formula; symmetry; system; functional; result
AgCsF3; Cmmm, no. 65; neutral Cs vacancy (V_Cs), 30-atom cell; BLYP; density of electronic states g(E) within roughly 0.4 eV on either side of the Fermi level 0.286 states/eV per atom
MgNiSc2; P4/mmm, no. 123; -; PBEsol+DMFT; "maximum dynamically screened moment of a d shell in the paramagnetic state 0.080 μ_B; instantaneous d-shell moment (maximum over sites) 1.025 μ_B; QP mass enhancement 1.097"
ordered Sc0.625In0.375N; Cmmm, no. 65; neutral interstitial F (F_i), 32-atom cell; r2SCAN; largest displacement of a host atom 0.393 angstrom
FeCoNi; Pnma; (001) surface, 11.2 Å film; HSE06; electron work function 3.89 eV